Calculated properties

RhSb₃Se₃S₅ (space group Cm) was studied in SevenNet-0 (machine-learned potential) (remark: doubtful: it includes the strain energy of another functional's geometry), where its mixing energy relative to RhSb₃S₈ and RhSb₃Se₈ in the R3̄m structure equals 0.105 meV/atom.